Calculated properties

Calculations on a Ga atom (bonded to 4 O; 3.28 Å from the defect) at an O vacancy with one H 2.5 Å away (charge -1; as H on metal; the missing O was bonded to 3 Ga; the metals nearest to the vacant site are Ga at 1.1 Å, Ga at 1.6 Å, Ga at 2.5 Å, Ga at 3.1 Å and Ga at 3.4 Å) in amorphous Ga2O3 with r2SCAN (remark: not checked against measurements; a learned potential made the glass; metals trap two of the electrons; without the cell's charged background, about 0.2 eV higher per unit of positive charge; with the core hole its sign may differ) yield an initial-state Ga 1s binding-energy shift (relative to its element's mean in the defect-free film) of 0.03 eV and an initial-state Ga 1s binding-energy shift (relative to the same atom without the defect) of 0.13 eV.